First-principles data

Formula	Symmetry	Case	Method	Remark	Result
rutile TiO2	P42/mnm	Pt dopant on a Ti site (Pt(Ti)), spin state with total moment 1 μB for defect charge -1 and 0 μB for defect charge -2	r2SCAN	the spin is unsure; depends on the cell's size; the host also self-traps holes; such values missed their lab check	emission FWHM at 0 K for hole capture in charge state -2 0.38 eV
α-Al2O3	R-3c	Si on Al's site, net spin 1 μB at charge 0 and 0 μB at charge -1, in a metastable form at charge 0	DD-r²SCAN	it has rearranged away from the named sites; one charge is never the lowest (negative U); such values missed their lab check	emission FWHM at 0 K for hole capture in charge state -1 0.89 eV
beta-Ga2O3	-	Ti dopant on a Ga site (Ti(Ga)), Ga site with O coordination number 6 and average bond distance 2.00 Å, supercell moment 0 μB for charge +1, 1 μB for charge 0	HSE06	the host also self-traps holes; such values missed their lab check	emission FWHM at 0 K for hole capture in charge state 0 0.58 eV
MgO	Fm-3m	Cr on Mg's site, net spin 3 μB at charge +1 and 4 μB at charge 0	HISS	such values missed their lab check	emission FWHM at 0 K for hole capture in charge state 0 0.80 eV
bixbyite In2O3	Ia-3	C dopant on an O site (C(O)), spin state with total moment 1 μB for defect charge +3 and 0 μB for defect charge +2	DD-r²SCAN	it has rearranged away from the named sites; a lower state was found; one charge is never the lowest (negative U); the host also self-traps holes; such values missed their lab check	emission FWHM at 0 K for hole capture in charge state +2 0.36 eV
zinc-blende GaP	F-43m	Re on Ga's site, net spin 1 μB at charge +1 and 0 μB at charge 0	HSE06	such values missed their lab check	emission linewidth at 0 K for electron capture by the +1 charge state 0.13 eV; emission FWHM at 0 K for hole capture in charge state 0 0.12 eV
hexagonal GaN	-	B-Li pair (B(Ga)–Li(Ga)), spin state with total moment 1 μB for defect charge -1 and 0 μB for defect charge -2	HISS	such values missed their lab check	emission linewidth at 0 K for electron capture by the -1 charge state 0.52 eV; emission FWHM at 0 K for hole capture in charge state -2 0.50 eV
cubic CdTe	-	Mo dopant on a Cd site (Mo(Cd)), spin state with total moment 2 μB for defect charge +2 and 3 μB for defect charge +1	HISS	such values missed their lab check	emission linewidth at 0 K for electron capture by the +2 charge state 0.13 eV
diamond cubic Si	Fd-3m	Au-Sn pair (Au(Si)–Sn(Si)), spin state with total moment 2 μB for defect charge +1 and 1 μB for defect charge 0	r2SCAN	the spin is unsure; a lower electronic state was found; such values missed their lab check	emission linewidth at 0 K for electron capture by the +1 charge state 0.06 eV
4H-SiC	-	Si-H pair (Si(C)–H(i)), quasi-cubic (k) C site, total magnetic moment 0 μB for q = +1 and 1 μB for q = 0, metastable configuration for q = 0	HISS	one charge is never the lowest (negative U); such values missed their lab check	emission FWHM at 0 K for hole capture in charge state 0 0.56 eV
BN	F-43m	Fe on B's site, net spin 4 μB at charge +1 and 5 μB at charge 0, in a metastable form at charge +1	r2SCAN	a lower electronic state was found; such values missed their lab check	emission linewidth at 0 K for electron capture by the +1 charge state 0.54 eV
diamond (C)	-	substitutional Re impurity (Re(C)), spin state with total moment 1 μB for defect charge 0 and 0 μB for defect charge -1	DD-r²SCAN	such values missed their lab check	emission linewidth at 0 K for electron capture by the 0 charge state 0.13 eV; emission FWHM at 0 K for hole capture in charge state -1 0.12 eV
monoclinic ZrO2	-	Ni dopant on a Zr site (Ni(Zr)), spin state with total moment 1 μB for defect charge +1 and 2 μB for defect charge 0	HISS	the same atoms are lower as another defect; a lower electronic state was found; such values missed their lab check	emission linewidth at 0 K for electron capture by the +1 charge state 0.66 eV
A-La2O3	-	Ge dopant on a La site (Ge(La)), total spin moment of 1 μB in the 0 charge state and 0 μB in the -1 charge state, with a metastable structure in the 0 charge state	HSE06	one charge is never the lowest (negative U); such values missed their lab check	emission linewidth at 0 K for electron capture by the 0 charge state 0.53 eV
zinc-blende SiGe	F-43m	P on Si's site next to a vacancy of Si, an ordered alloy, net spin 1 μB at charge 0 and 2 μB at charge -1	DD-r²SCAN	the spin is unsure; the same atoms are lower as another defect; such values missed their lab check	emission linewidth at 0 K for electron capture by the 0 charge state 0.09 eV; emission FWHM at 0 K for hole capture in charge state -1 0.07 eV
HfSiO4	I41/amd	La dopant on a Hf site (La(Hf)), spin state with total moment 2 μB for defect charge +1 and 1 μB for defect charge 0	HISS	such values missed their lab check	emission linewidth at 0 K for electron capture by the +1 charge state 0.64 eV